[DD-PBE0 on HSE06 geometries] silicon-I, interstitial C atom next to an interstitial N atom (C_{i}–N_{i}), charge 0, spin 1/2, about Cs symmetry, nucleus: Si with 4 Si at 2.33 to 2.36 Å, 5.14 Å from the atom with the most spin, mean of 2 alike: atomic spin population (Voronoi partitioning) = 0.016 electrons